TASK predicts that monoclinic TaTiCrC$_{3}$ (Cm) has a density of states within about 0.4 eV of the Fermi level of 0.197 states/eV per atom and a largest spin moment on one atom of 2.239 μB.

MACE-MPA-0 (machine-learned potential) predicts that trigonal ordered Sn$_{0.5}$Si$_{1.5}$GeC (P3m1) has a volume of 17.4 Å³/atom.

HSE06 predicts that tetragonal CoRhSr$_{2}$Si$_{2}$ (P$\bar{4}$m2) has a bulk modulus of 39 GPa.

optB88-vdW gives Si at the In position (SiIn) (next to 1 In and 3 S) in monoclinic ordered In$_{0.75}$Ga$_{0.25}$Se$_{0.25}$S$_{0.75}$ (Pm) (substituted fraction x = 1/12) (remark: doubtful: it includes the strain energy of another functional's geometry) a substitution energy of 1.10 eV.

r²SCAN predicts that the (001) face of monoclinic RhAsP (P2$_{1}$/c) (11.0-Å-thick slab) has a surface energy of 1.26 J/m2.

HSE12s gives the (10$\bar{1}$0) face of hexagonal MnFrBr$_{3}$ (P6$_{3}$/mmc) (6.6-Å-thick slab) (remark: not the ground state) an ionization energy of 6.17 eV.

r²SCAN gives the (110) surface of InSn2Se4 (I-42d) (7.0 Å film) a surface energy of 0.30 J/m2.

HSE06 predicts that orthorhombic IrCaSr$_{2}$ (Pnma) has a calculated band gap of 0.00 eV.

HSE06 predicts that the (010) face of orthorhombic Sn$_{2}$PbTe$_{3}$ (Immm) (6.3-Å-thick slab) has a mean distance to the nearest neighbour of 2.928 Å, a distance between the film's outermost nuclei of 3.187 Å and a shortest distance between two atoms of 2.901 Å.

r2SCAN+rVV10 gives vanadium at the Zr position in triclinic ZrBr$_{2}$I$_{2}$ (P$\bar{1}$) (substituted fraction x = 1/6) a net spin moment of the cell of 1 μB and a largest spin moment on one atom of 1.171 μB.

PBEsol gives a neutral missing Cd atom (VCd) (site 2 of 3) in rhombohedral CdS (R3m) (24-atom simulation cell) (remark: doubtful: the moment doesn't fit the electron count, so bands are partly filled on this k-mesh) a net spin moment of the cell of 0.684 μB and a largest spin moment on one atom of 0.112 μB.

r²SCAN gives Cd at the Zn position (CdZn) in monoclinic AlZnCa (C2/m) (substituted fraction x = 1/12) a density of states within about 0.4 eV of the Fermi level of 0.432 states/eV per atom.

GAM predicts that Au5Zn2Al2 (C2/m) (remark: doubtful: it includes the strain energy of another functional's geometry) has an energy of formation of -0.07 eV/atom.

HSE06 predicts that the (10-10) surface of LaScNi2Sn2 (P-3m1) (11.5 Å film) has a work function of 4.64 eV.

MS1 predicts that Pt at the In position (PtIn) in wolframite-type NbInO$_{4}$ (substituted fraction x = 1/8) has a calculated gap between filled and empty levels of 0.647 eV.

PBEsol gives cubic NiFe$_{4}$Hf (F$\bar{4}$3m) a net moment of 1.23 μB/atom.

rVV10 predicts that a two-dimensional (2D) nanosheet of monoclinic SnMn$_{2}$S$_{6}$ (C2/m) (thickness of 2 layers) has a net moment of 0.67 μB/atom.

vdW-DF2 predicts that Ag at the Cd position (AgCd) (site 3 of 4) in trigonal ordered Cd$_{0.5}$Zn$_{0.5}$Se$_{0.875}$Te$_{0.125}$ (P3m1) (substituted fraction x = 1/12) has a calculated gap between filled and empty levels of 0.000 eV.

r²SCAN gives the (11$\bar{2}$0) face of rhombohedral GaInPdBa (R3m) (8.9-Å-thick slab) a work function of 3.16 eV.

MS2 gives a neutral missing Nb atom (VNb) in hexagonal NbTiCAs (P6$_{3}$mc) (32-atom supercell, referenced to the pure elements) (remark: doubtful: it includes the strain energy of another functional's geometry) a defect formation energy of 4.76 eV.

r²SCAN predicts that a neutral missing Mg atom (VMg) in tetragonal Cu$_{2}$MgSbS$_{4}$ (I$\bar{4}$2m) (32-atom simulation cell) has a density of states within about 0.4 eV of the Fermi level of 0.230 states/eV per atom.

r²SCAN gives a neutral Li interstitial in Mg2Ga3AlO8 (C2/m) (28-atom cell, from the pure elements) a defect formation energy of 2.71 eV.

r2SCAN+SOC gives the (101) face of tetragonal Ru$_{3}$NbTi$_{2}$ (P4/mmm) (8.7-Å-thick slab) a density of states within about 0.2 eV of the Fermi level of 0.641 states/eV per atom.

PBEsol predicts that a neutral N vacancy (site 3 of 4) in Hf3Si3N8 (C2) (28-atom cell) (remark: doubtful: the moment doesn't fit the electron count, so bands are partly filled on this k-mesh) has a calculated widest gap near the Fermi level of 1.349 eV and a calculated gap between filled and empty levels of 0.000 eV.

HSE06 predicts that Se at the Si position (SeSi) in monoclinic Lu$_{2}$SiO$_{5}$ (P2$_{1}$/c) (substituted fraction x = 1/4) has a lattice constant a of 9.494 Å, a lattice constant b of 6.484 Å, a lattice constant c of 6.762 Å, a mean distance from the doped site to its 4 nearest neighbours of 1.881 Å and a change in volume per atom of 3.957 %.

PBEsol+DMFT predicts that rhombohedral NiPd$_{2}$Co$_{2}$ (R3m) has a largest lasting moment of a d shell in the paramagnet of 1.303 μB, a largest instantaneous moment of a d shell of 1.820 μB and a mass enhancement of the quasiparticles of 2.718.

r²SCAN gives tetragonal Ga$_{2}$S$_{3}$ (I4$_{1}$md) a lattice constant a of 6.778 Å and a lattice constant c of 10.64 Å.

optB86b-vdW gives neutral O in an interstitial position ($\mathrm{O_{i}}$) in monoclinic ordered In$_{0.5}$Ga$_{0.5}$Se$_{0.875}$Te$_{0.125}$ (Pm) (32-atom supercell, referenced to the pure elements) (remark: doubtful: it includes the strain energy of another functional's geometry) a defect formation energy of -2.24 eV.

PET-OMat-S (machine-learned potential) predicts that tetragonal ordered BaSr$_{0.25}$Ca$_{0.75}$Bi (I$\bar{4}$2m) has a volume of 41.1 Å³/atom.

MS1 predicts that tetragonal Al$_{6}$Co$_{6}$Nb$_{2}$WTa (I4mm) has a calculated band gap of 0.00 eV.

LDA gives Na substituting for Ge in α-quartz GeO2 (P3121) (1 in 9) (remark: doubtful: it includes the strain energy of another functional's geometry) a substitution energy of 4.88 eV.

mBEEF gives Cr7Co (Im-3m) (far pair) (remark: doubtful) a density of states within about 0.4 eV of the Fermi level of 0.428 states/eV per atom, a spin polarisation near the Fermi level of 64.87 %, a net spin moment of the cell of 6.566 μB and a largest spin moment on one atom of 2.744 μB.